Simulation summary

The recoil ejection of HfCl from the surface of amorphous HfO2 surface with 6.7 nm⁻² OH, modified by OH→Cl replacement at 6.7 nm⁻² (outward normal kick, whole HfCl moiety, anchored by 2 Hf-O and 3 Hf-Cl bonds, Hf 2.37 Å below the highest atom, 1.19 nm² cell, 0 K) was studied in r2SCAN meta-GGA (remark: not checked against measurements; a learned potential made the glass), where its energy cost of removing a neutral HfCl group with both fragment and surface held rigid equals 17.80 eV.

Within r2SCAN meta-GGA, the recoil ejection of H from the surface of Ge(100)-(2×1) with OH- and H-capped dimer ends, the OH ends all on one side of the row (outermost H coordinated to 1 O of the surface, kicked straight out along the normal, lateral cell area 1.28 nm², 0 K) (remark: this method missed its lab check on differences between elements' cohesive energies) is found to have a vertical dissociation energy for removing a neutral hydrogen atom at fixed geometry of 4.77 eV.

The recoil ejection of HCl from the surface of rearranged form of amorphous Al2O3 with OH, then modified (added HCl: 7.2 per nm²) (kick along the outward normal to the group HCl as a whole, which has no covalent bonds to the surface and whose Cl is outermost, 1.11 nm² cell at 0 K) was studied in HSE06 on r2SCAN geometries (remark: not checked against measurements; a learned potential made the glass), where its energy cost of removing a neutral HCl group with both fragment and surface held rigid equals 0.28 eV.

The recoil ejection of N from the surface of pristine Cu(110) after an uptake of 8.4 N atoms nm⁻² (momentum imparted along the outward normal to the topmost atom, N, held to the surface by 4 N-Cu bonds, 0.72 nm² surface cell at 0 K) was studied in PBEsol on r2SCAN geometries (remark: the same calculation in r2SCAN missed its lab check on differences between elements' cohesive energies), where its vertical dissociation energy for removing a neutral nitrogen atom at fixed geometry equals 6.25 eV.

Within r2SCAN meta-GGA, the recoil ejection of O from the surface of pristine Al(110) after an uptake of 26.7 O atoms nm⁻² (momentum imparted along the outward normal to the topmost atom, O, held to the surface by 2 O-Al bonds, 0.90 nm² surface cell at 0 K) (remark: this method missed its lab check on differences between elements' cohesive energies) is found to have a vertical dissociation energy for removing a neutral oxygen atom at fixed geometry of 8.98 eV.

The recoil ejection of F from the surface of α-cristobalite SiO2(101) with 4.9 single silanols per nm² after addition of 4.9 HF per nm² (kick along the outward normal to the F atom, which has no covalent bonds to the surface and lies 1.97 Å below the highest atom, 1.63 nm² cell at 0 K) was studied in r2SCAN meta-GGA (remark: not checked against measurements; it's an ion on the surface but leaves neutral, so this includes moving an electron), where its vertical dissociation energy for removing a neutral fluorine atom at fixed geometry equals 6.97 eV.